Q: What does GGA-PBEsol give for Mg2 O6 Si1 Ti1 (Cm, #8)?
A: The G$_{Hill}$ is 62.19 GPa, the VRH Young's modulus is 158.5 GPa, the Poisson's ratio (Voigt–Reuss–Hill average) is 0.274, the polycrystalline longitudinal elastic wave velocity v$_l$ is 7.688 km s⁻¹ and the aggregate shear-wave velocity V$_S$ is 4.287 km s⁻¹.

Task: estimate the MACE-MPA-0 (machine-learned potential) result for Ba2SrZr3O9 (P-3m1).
Answer: G$_{Hill}$ 84.45 GPa, VRH Young's modulus 213.7 GPa, Poisson's ratio (Voigt–Reuss–Hill average) 0.265, polycrystalline longitudinal elastic wave velocity v$_l$ 6.822 km s⁻¹, aggregate shear-wave velocity V$_S$ 3.857 km s⁻¹ and θ$_D$ from elastic constants 515.5 K